Computed values

r2SCAN meta-GGA gives La3CuGe3 [Imm2] a magnetization M of 0.00 μ_B/atom. r2SCAN+rVV10 gives KNbO₃ (100) covered by ThSe (100) (remark: this method failed a lab check: work of separation) a work of separation per unit area of 0.654 J/m2. r2SCAN+rVV10 with HSE06 band edges predicts that SiTe₂ (101̄0)/AlN (101̄0) (remark: this method failed a lab check: a barrier's change between two metals on one substrate) has an n-type SBH of 3.07 eV and a p-type SBH of 2.58 eV. r2SCAN+rVV10 predicts that hexagonal BN (0001) covered by PtSe₂ (0001) (remark: this method failed a lab check: work of separation) has a work of separation per unit area of 0.323 J/m2. r2SCAN meta-GGA predicts that AuAs₂ [C2/c, no. 15] has a r²SCAN work of adhesion W_ad with MgO(001) of 0.21 J/m2, a MgO(001) interface energy σ_int from r2SCAN DFT of 1.28 J/m2 and a r2SCAN ratio of work of adhesion on MgO(001) to work of cohesion of 0.27. r2SCAN meta-GGA predicts that Zr₂GeTe [R3m, no. 160] has a crystallographic density D_x of 7.01 g/cc, an energy above the convex hull of competing phases of 24 meV per atom, an E_coh of 5.35 eV per atom and a DOS at the Fermi level of 0.10 per eV per atom. r2SCAN meta-GGA predicts that the Nb₃Au/a-ZrO₂ interface (remark: a learned potential made the glass; this method failed a lab check: effective work function on HfO₂) has a gate electrode EWF of 4.00 eV. r2SCAN+rVV10 gives CuGaSe₂ (110) covered by Na₂HgO₂ (110) a work of separation per unit area of 0.627 J/m2, a shortest distance across the interface of 1.87 Å and an interface dipole Δ of -2.09 eV. r2SCAN+rVV10 predicts that Cu₂HgSiS₄ (010) covered by LaAsTe (001) has a work of separation per unit area of 0.738 J/m2, a shortest distance across the interface of 2.65 Å and an interface dipole Δ of -0.949 eV. r2SCAN+rVV10 gives R-3m PdCoO2(01-12) on F-43m CdTe(100) (remark: this method failed a lab check: work of separation) a work of separation per unit area of 0.999 J/m2. r2SCAN+rVV10 gives ScAl₃N₄ (010) [wurtzite (11-20)] covered by NdGa₂ (0001), coincidence cell 2 a shortest distance across the interface of 2.31 Å and an interface dipole Δ of 0.339 eV. r2SCAN meta-GGA gives amorphous Al0.9Ho0.1O1.29N0.14 on GaN (remark: a learned potential made the glass) an insulator density of 3.65 g/cc and an optical dielectric constant of the insulator of 2.95.